Calculated properties

| crystal | space group | method | theoretical bandgap energy [eV] |
|---|---|---|---|
| HfZr2NiSi4 | Pm | DFT (PBEsol) | 0.00 |